Calculated properties

formula, symmetry, system, method, remark, result
β-chromic phosphate, "Cmcm, orthorhombic", "(112) slab, O-terminated, with O beneath", r2SCAN+U, -, change in distance of the outermost O atoms from the slab midplane on relaxation -0.27 Å
In2O3 (indium sesquioxide), -, "vacancy-assisted diffusion of substitutional scandium on indium sites, bixbyite, q=-3", RPA+ on r2SCAN's orbitals, this method missed its lab check, migration energy E_m for 3D transport 2.25 eV
trigonal CaAs2O6, "P-31m, trigonal", "calcium-site lithium, at the chemical potential limit most favorable to the defect", r2SCAN with HSE06 band edges, -, formation energy at the VBM for charge state +3 0.01 eV
GaSb0.111P0.889, F-43m, random alloy, r2SCAN+rVV10, -, mixing energy per atom (ΔE_mix) 24.0 meV atom⁻¹; interaction parameter of mixing Ω_mix 0.486 eV per shared site; mass per unit volume 4.40 g/cc; (V − V_Vegard)/V_Vegard -0.2 %
rhombohedral AgAsP2Se6, "R-3, rhombohedral", -, r2SCAN+rVV10, -, layer exfoliation energy 16.4 meV/Å²; exfoliation energy per atom 59 meV atom⁻¹; interlayer binding energy for an energetically more favourable stacking 16.9 meV/Å²; monolayer IP 5.68 eV; electron affinity of an isolated layer 3.97 eV
h-BN, P63/mmc, Al on B's site next to N on B's site, PBE0, some electrons of Al_B–N_B(-2) may be the host's own; the host may rearrange around Al_B–N_B(-2); some electrons of Al_B(-2) may be the host's own, "pair binding energy (Al_B′′ + N_B^× -> (Al_B-N_B)′′, positive = bound) 0.86 eV"
m-hafnium dioxide, -, carbon interstitial, r2SCAN with HSE06 band edges, further charges may be stable, E(+4/+2) - E_VBM 1.97 eV; E_CBM - E(+4/+2) 3.72 eV; E(+2/+1) - E_VBM 3.30 eV; E_CBM - E(+2/+1) 2.39 eV; E_CBM - E(+1/0) 2.16 eV
orthorhombic MgCd2ZnO4, "Imma, orthorhombic", "oxygen-site fluorine, 8h site at (0, 0.02, 0.26)", r2SCAN with HSE06 band edges, further charges may be stable, E(+1/0) - E_VBM 1.92 eV; E_CBM - E(+1/0) 0.01 eV